{"compound": "delta-molybdenum mononitride", "space_group": "P63mc", "system": "neutral point defect C_i, supercell size: 32 atoms", "method": "DFT (PBE)", "density of states N(E) averaged over approximately EF ± 0.4 eV [states/eV per atom]": 0.424}
{"compound": "Pd3Pt3Ga2", "space_group": "Fmmm", "method": "WC", "remark": "doubtful", "density of states N(E) averaged over approximately EF ± 0.4 eV [states/eV per atom]": 0.725}
{"compound": "LaCuO3", "space_group": "R-3c", "system": "(11-20) surface, 8.2 Å film", "method": "MACE-MPA-0 (machine-learned potential)", "γ_surf [J/m2]": 0.80}
{"compound": "Pb3Sn2GeP6", "space_group": "P31m", "method": "PBE+D3", "remark": "doubtful: it includes the strain energy of another functional's geometry", "formation energy per atom [eV per atom]": 0.06}
{"compound": "boron nitride", "space_group": "P-6m2", "system": "atomically thin sheet, N = 3 layers", "expt.": "BN (cubic, F-43m): electron affinity = -0.3 eV", "method": "rev-vdW-DF2", "EA [eV]": 1.54}
{"compound": "HfZrTi2N4", "space_group": "Cmmm", "system": "Pb substituting for Hf, 1 in 4", "method": "DFT (PBE)", "cell parameter a [angstrom]": 6.357, "b lattice parameter [angstrom]": 8.916, "c lattice constant [angstrom]": 3.169, "average nearest-neighbor distance at the 6-coordinate dopant site [angstrom]": 2.349, "ΔV_atom/V_atom [%]": 3.073}
{"compound": "β-tin-type indium antimonide", "space_group": "I-4m2", "system": "(100) face, 14.5 Å thin film", "method": "DFT (PBEsol)", "γ_surf [J/m2]": 0.44}
{"compound": "ordered In0.75Al0.25P", "space_group": "R3m", "system": "point defect Fe_Al, substitution level 1/4", "method": "DFT (PBEsol)", "cell parameter a [angstrom]": 4.076, "c lattice constant [angstrom]": 39.85, "average nearest-neighbor distance at the 4-coordinate dopant site [angstrom]": 2.364, "ΔV_atom/V_atom [%]": -0.568}
{"compound": "ordered Mg0.875Zn0.125O", "space_group": "P2/m", "system": "point defect Cl_O (site 4 of 4), doped with 12.5% chlorine", "method": "r2SCAN meta-GGA", "calculated largest gap near EF [eV]": 0.974, "calculated energy of the lowest unoccupied state relative to the highest occupied state [eV]": 0.000}
{"compound": "L12 FePd3", "space_group": "Pm-3m", "method": "EAM (force field)", "cell volume per atom [Å^3/atom]": 14.0}
{"compound": "PdNiSi4", "space_group": "R-3m", "method": "DFT (PBEsol)", "cell parameter a [angstrom]": 3.938, "c lattice constant [angstrom]": 19.40}
{"compound": "ThNi", "space_group": "Pnma", "system": "Cu substituting for Ni (site 2 of 2), 1 in 16", "method": "DFT (PBEsol)", "substitution energy E_sub [eV]": 0.60}
{"compound": "ordered Zr0.5Ti0.5Si", "space_group": "Pmc21", "method": "DFT (PBE)", "cell volume per atom [Å^3/atom]": 16.4}
{"compound": "BaCaW2O8", "space_group": "I-4", "method": "PET-OMat-S (machine-learned potential)", "bulk elastic modulus [GPa]": 61}
{"compound": "Fe2Co3Ni3", "space_group": "P4mm", "system": "point defect Pt_Co (next to 4 Co, 4 Fe and 4 Ni), doped with 16.7% platinum", "method": "DFT (PBE)", "density of states N(E) averaged over approximately EF ± 0.4 eV [states/eV per atom]": 0.833, "electron spin polarization in an energy window around EF [%]": -48.11, "net spin magnetization integrated over the cell [μB]": 22.73, "largest atomic spin magnetic moment [μB]": 2.777}
{"compound": "zinc-blende gallium phosphide", "space_group": "F-43m", "expt.": "band gap = 2.26 eV (zinc blende, indirect)", "method": "r²SCAN+D3(BJ)", "calculated largest gap near EF [eV]": 1.943, "calculated energy of the lowest unoccupied state relative to the highest occupied state [eV]": 1.943}
{"compound": "CdZn3S2O2", "space_group": "Amm2", "method": "r²SCAN+D3(BJ)", "directionally averaged hole effective mass (harmonic mean) [m_0]": 0.467, "frequency of the highest optical mode at Γ in the computed cell [cm-1]": 535.7, "mixing energy relative to CdZn3O4 and CdZn3S4 in the Amm2 structure [meV per atom]": 5.291}
{"compound": "3C-silicon carbide", "space_group": "F-43m", "system": "point defect In_Si, substitution level 1/16", "method": "DFT (PBEsol)", "remark": "doubtful", "net spin magnetization integrated over the cell [μB]": 0.261, "largest atomic spin magnetic moment [μB]": 0.019}
{"compound": "HfZr2TiO8", "space_group": "I-42m", "system": "neutral point defect Ti_i, supercell size: 24 atoms", "method": "DFT (PBE)", "largest atomic shift in the host crystal [angstrom]": 0.226}
{"compound": "MoGeSi", "space_group": "I4mm", "method": "DFT (PBEsol)", "density of states N(E) averaged over approximately EF ± 0.2 eV [states/eV per atom]": 0.126, "Voigt–Reuss–Hill shear modulus [GPa]": 167.6, "modulus of elasticity (Hill average) [GPa]": 392.5, "C11 [GPa]": 378.1, "C12 [GPa]": 113.8, "C13 [GPa]": 93.66}
{"compound": "VSe2", "system": "sheet", "method": "DFT (PBEsol)", "work function φ [eV]": 5.08}
{"compound": "Ag3In", "system": "slab model of the (111) surface, approximately 10 Å thick, with Bi on the outermost In sites", "method": "DFT (PBEsol)", "average nearest-neighbour interatomic distance [angstrom]": 2.865, "out-of-plane distance between the outermost atoms [angstrom]": 8.301, "nearest-neighbour separation between a substitutional atom and the host film [angstrom]": 2.998}
{"compound": "Li2La2Si2Ge", "space_group": "Cmc21", "method": "DFT (PBEsol)", "crystallographic density Dx [g/cm³]": 4.853, "average nearest-neighbour interatomic distance [angstrom]": 2.705, "cell parameter a [angstrom]": 4.477, "b lattice parameter [angstrom]": 18.70, "c lattice constant [angstrom]": 6.871, "mean nearest-neighbour (NN) distance of germanium for a coordination number of 3 [angstrom]": 2.485}
{"compound": "Ba3HfTi2O9", "space_group": "Pmm2", "method": "r2SCAN meta-GGA", "calculated largest gap near EF [eV]": 2.586, "calculated energy of the lowest unoccupied state relative to the highest occupied state [eV]": 2.586}